{"formula": "melilite-type Sr2ZnGe2OS6", "xc": "r²SCAN", "in-plane (ab) electron effective mass [m₀]": 0.31, "electron effective mass along [001] [m₀]": 0.34}
{"formula": "RbLi3(NO3)4", "sg": "R32", "xc": "r²SCAN", "in-plane (ab) electron effective mass [m₀]": 3.0, "electron effective mass along [001] [m₀]": 4.8}
{"formula": "alpha-PbO", "xc": "r2SCAN+rVV10", "in-plane (ab) electron effective mass [m₀]": 0.31, "electron effective mass along [001] [m₀]": 0.41}
{"formula": "Ag2HgGeTe4", "sg": "I-4", "xc": "r2SCAN+rVV10", "in-plane (ab) electron effective mass [m₀]": 0.032, "electron effective mass along [001] [m₀]": 0.030}
{"formula": "Ag4InF7", "sg": "P-1", "xc": "r²SCAN", "electron m* at 30° relative to the a axis [m₀]": 0.36, "electron effective mass me* at 14° to [10−1] [m₀]": 0.74, "effective electron mass at 14° to the b* axis [m₀]": 0.82}
{"formula": "K2HgSnO4", "sg": "C2", "xc": "r²SCAN", "electron effective mass at 11° from the normal to the ab plane [m₀]": 0.36, "electron m* (∥ b) [m₀]": 0.59, "electron m* at 11° relative to the a axis [m₀]": 0.64}
{"formula": "Li2CeSe2S", "sg": "Cmmm", "xc": "r²SCAN", "electron effective mass me* along the a direction [m₀]": 38, "electron effective mass along [001] [m₀]": 48}
{"formula": "Tl2CdNp3O12", "sg": "C2/m", "xc": "r²SCAN", "electron m* (∥ b) [m₀]": 24}